Q: What does GGA-PBEsol give for Fe$_4$Ni [Fmmm, #69]?
A: The atomic volume is 10.8 Å³ per atom.

Q: What does SevenNet-l3i5 (machine-learned potential) give for Na$_2$Ba$_6$BiSbO$_{12}$ [R$\bar{3}$, #148]?
A: The atomic volume is 17.6 Å³ per atom.